Computed values

Task: estimate the HSE result for BaCN2 (R-3m, no. 166) (biaxial ε∥ = +1%, (0001) plane).
Answer: strain normal to the (0001) plane -0.787 %

Task: estimate the r²SCAN result for NiAs-type AlAs (biaxial ε∥ = +2.4%, (0001) plane).
Answer: strain normal to the (0001) plane -1.152 %